Computed values

Task: estimate the revM06 result for KNa2POS3 (#8) (+4.5% isotropic strain within the (001) plane).
Answer: theoretical VBM–CBM gap 5.82 eV

Task: estimate the PBEsol result for Cs2CaCl4 (#139).
Answer: theoretical VBM–CBM gap 5.13 eV

Task: estimate the LDA+SOC result for β-MoGe2 (I4/mmm) (+3% shear strain between [001] and [100]).
Answer: D(E) averaged from about 0.2 eV below to about 0.2 eV above EF 0.253 states/eV per atom and average vF 3.871 10⁵ m/s

Task: estimate the PET-OMat-S (machine-learned potential) result for RbLiSe (#129).
Answer: shear modulus (VRH average) 13.37 GPa, VRH Young's modulus 33.12 GPa, second-order elastic constant C11 40.71 GPa, second-order elastic constant C12 12.49 GPa, second-order elastic constant C13 13.69 GPa and second-order elastic constant C33 30.18 GPa

Task: estimate the r2SCAN+D4 result for SrCu2O2 (#141).
Answer: static relative permittivity 13.3

Q: What does PBEsol give for Co2AgAl (#156) (+2% strain along the [1-100] axis, no transverse cell relaxation)?
A: The magnetic moment is 0.79 μ_B/atom.

Q: What does r²SCAN give for Fe3RuAl8 (#71)?
A: The compression modulus is 169 GPa.

Q: What does HSE06 give for K3VO4 (#121)?
A: The theoretical lowest direct band-gap energy E_dir is 5.257 eV.

Task: estimate the MS2 result for BaAl2O4 (P6322).
Answer: formation energy from the elements -3.25 eV/atom
In the lab, BaAl2O4 (P63) shows a formation enthalpy of -2327.6 kJ/mol (298 K).

Task: estimate the PBEsol result for ordered LuTe0.5S0.5 (#160).
Answer: volume 22.1 Å^3/atom

Task: estimate the LDA result for Ba2TlNbO6 (#87).
Answer: theoretical lowest direct band-gap energy E_dir 2.248 eV

Task: estimate the MACE-MPA-0+D3(BJ) (machine-learned potential) result for CN (Pnnm) (+1% uniaxial strain along [010]).
Answer: lowest optical phonon frequency at Γ (imaginary shown as negative) 288.7 cm⁻¹

Task: estimate the PBEsol result for LaCoNiAs2 (#119) ([001] axis strained uniaxially by -1%).
Answer: a-axis lattice constant 4.074 Å, lattice constant c 9.998 Å, density ρ 8.134 g/cc, mean nearest-neighbour distance 2.504 Å, shortest La–neighbor distance in the first coordination shell 3.186 Å and maximum distance from La to its first-shell neighbors 3.224 Å

Task: estimate the AFQMC result for SrCaI4 (P2/m).
Answer: cohesive energy 3.461 eV/atom

Q: What does r²SCAN give for Y3FeNi2 (P4/mmm)?
A: The lowest optical phonon frequency at Γ (imaginary shown as negative) is 68.96 cm⁻¹.

Q: What does PBEsol give for Ba2CuZnO4 (#123)?
A: The compression modulus is 74 GPa.